First-principles data

When a chromium-on-scandium substitution (Cr_Sc) in InMgS4Sc in Imma, No. 74 (1 in 4) is calculated with PBEsol+SOC, the total spin magnetic moment of the cell is 2.997 μB, the max. atomic spin moment ms is 2.846 μB and the largest absolute orbital contribution to an atom's magnetic moment is 0.026 μB.

When Sn substituting for P in SrGeP2O8 in C2/m (1 in 8) is calculated with DFT (PBEsol), the total spin magnetic moment of the cell is 1 μB and the max. atomic spin moment ms is 0.472 μB.